First-principles data

When the gas-phase reaction Si(CH3)3(N(CH3)2) + Si(OH)(OSiH3)3 → Si(CH3)3(OSi(OSiH3)3) + HN(CH3)2 (second reactant: a molecular model of a lone silanol; surface modeled: silica) is calculated with ωB97X-D3(BJ), the reaction entropy at 298 K and 1 bar is -29.6 J/(mol K) and the zero-point contribution to the reaction enthalpy is 4.8 kJ/mol.
We ran ωB97X-D3(BJ) on the gas-phase ligand-exchange reaction ZrCl4 + Si2H6 → ZrHCl3 + SiH3SiH2Cl and found that its reaction entropy at 298 K and 1 bar is 29.5 J/(mol K) and its zero-point contribution to the reaction enthalpy is -1.9 kJ/mol.
When the gas-phase oxidative addition CoCp(CO) + Si2H6 → Co(SiH3)2Cp(CO) is calculated with ωB97X-D3(BJ), the reaction entropy at 298 K and 1 bar is -191.6 J/(mol K) and the zero-point contribution to the reaction enthalpy is 15.3 kJ/mol.
We ran ωB97X-D3(BJ) on the gas-phase ligand exchange Pt(MeCp)(CH3)3 + SiH2Cl2 → PtH(MeCp)(CH3)2 + SiHCl2CH3 and found that its reaction entropy at 298 K and 1 bar is 5.8 J/(mol K) and its zero-point contribution to the reaction enthalpy is 1.3 kJ/mol.
We ran ωB97X-D3(BJ) on the gas-phase reaction RuCp2 + Si(OH)(NH2)3 → Ru(OSi(NH2)3)Cp + CpH (second reactant: a molecular model of a silanol on nitride; surface modeled: silicon nitride) (remark: the new group bends back onto the metal, which a surface may not allow) and found that its reaction entropy at 298 K and 1 bar is 24.4 J/(mol K) and its zero-point contribution to the reaction enthalpy is -2.4 kJ/mol.
When the gas-phase oxidative addition of SiH2Cl2 to Rh(CH2CHCH2)(CO) to form RhH(CH2CHCH2)(SiHCl2)(CO) is calculated with ωB97X-D3(BJ) (remark: the bond is only partly broken in the product), the reaction entropy at 298 K and 1 bar is -178.0 J/(mol K) and the zero-point contribution to the reaction enthalpy is 4.6 kJ/mol.
When the gas-phase reaction MoO2Br2 + SiF(OSiH3)3 → MoO2BrF + SiBr(OSiH3)3 (second reactant: a molecular model of a fluoride; surface modeled: silica) is calculated with ωB97X-D3(BJ), the reaction entropy at 298 K and 1 bar is 15.3 J/(mol K) and the zero-point contribution to the reaction enthalpy is -1.7 kJ/mol.
When the gas-phase reaction MoO2Br2 + SiH(OSiH3)3 → MoO2(Si(OSiH3)3)Br + HBr (second reactant: a molecular model of a hydride; surface modeled: silica) is calculated with ωB97X-D3(BJ) (remark: a species has a lower, rearranged form), the reaction entropy at 298 K and 1 bar is -12.4 J/(mol K) and the zero-point contribution to the reaction enthalpy is -8.6 kJ/mol.